Simulation summary

According to BEEF-vdW, Hf4Zr4C4N in C2/m (remark: doubtful: it includes the strain energy of another functional's geometry) has a mixing energy relative to Hf8C4N and Zr8C4N in the R-3m structure of 0.369 meV per atom.